Simulation summary

We ran r2SCAN meta-GGA on Na2K2H4SeS3 (#8) (under +6.75% shear between [100] and [010]) and found that its nearest-neighbor distance averaged over all atoms is 1.847 Å, its shortest H–neighbor distance in the first coordination shell is 1.344 Å and its longest H bond length in the first coordination shell is 1.468 Å. We ran r2SCAN meta-GGA on Ti2HfBa3O9 (#25) (+1.6% uniaxial deformation along [010], cell otherwise fixed) and found that its nearest-neighbor distance averaged over all atoms is 2.132 Å, its shortest O–neighbor distance in the first coordination shell is 1.831 Å and its longest O bond length in the first coordination shell is 2.139 Å. We ran r2SCAN meta-GGA on Pd2Pt2GeSi3 (#6) (+3% uniaxial deformation along [001], cell otherwise fixed) and found that its nearest-neighbor distance averaged over all atoms is 2.455 Å, its shortest Pt–neighbor distance in the first coordination shell is 2.420 Å and its longest Pt bond length in the first coordination shell is 3.040 Å. We ran DFT (PBEsol) on Rh2WTi (#123) (biaxially strained by +1.6% in the (001) plane, cell otherwise fixed) and found that its nearest-neighbor distance averaged over all atoms is 2.733 Å, its shortest Ti–neighbor distance in the first coordination shell is 2.732 Å and its longest Ti bond length in the first coordination shell is 2.827 Å. When MnNiCl2I2 (Cm) (+2.4% uniaxial strain along [001], other dimensions held) is calculated with rev-vdW-DF2, the nearest-neighbor distance averaged over all atoms is 2.580 Å, the shortest Mn–neighbor distance in the first coordination shell is 2.528 Å and the longest Mn bond length in the first coordination shell is 2.535 Å. We ran PBE+D3(BJ) on ZrSSe (#186) (in the unit cell of MoSSe) and found that its nearest-neighbor distance averaged over all atoms is 2.530 Å and its mean Zr-site bond distance (CN = 6) is 2.563 Å. We ran DFT (PBEsol) on a two-dimensional crystal of zirconium disulfide (ZrS2) and found that its nearest-neighbor distance averaged over all atoms is 2.548 Å, its out-of-plane distance between the outermost atoms is 2.895 Å, its unit-cell parameter a is 3.632 Å and its mean S-site bond distance (CN = 3) is 2.548 Å. When SnZrSr2O6 (#87) (+1.6% uniaxial deformation along [001], cell otherwise fixed) is calculated with DFT (PBEsol), the nearest-neighbor distance averaged over all atoms is 2.183 Å, the shortest Sn–neighbor distance in the first coordination shell is 2.062 Å and the longest Sn bond length in the first coordination shell is 2.095 Å. When GaB3N3P (#156) (in the unit cell of AlB3N3P) is calculated with PBE+D3(BJ), the nearest-neighbor distance averaged over all atoms is 1.695 Å and the mean Ga-site bond distance (CN = 3) is 1.777 Å. We ran DFT (PBE) on ReNiP (P-62m) (on the lattice of MnNiP) and found that its nearest-neighbor distance averaged over all atoms is 2.290 Å and its mean Re-site bond distance (CN = 11) is 2.584 Å. When RuBiO3 (#161) (+1.5% uniaxial deformation along [0001], cell otherwise fixed) is calculated with DFT (PBE), the nearest-neighbor distance averaged over all atoms is 2.137 Å, the shortest O–neighbor distance in the first coordination shell is 2.073 Å and the longest O bond length in the first coordination shell is 2.083 Å. We ran DFT (PBE) on ZrHfBa2O6 (#123) (+4.5% uniaxial deformation along [100], cell otherwise fixed) and found that its nearest-neighbor distance averaged over all atoms is 2.298 Å, its shortest O–neighbor distance in the first coordination shell is 2.109 Å and its longest O bond length in the first coordination shell is 2.170 Å.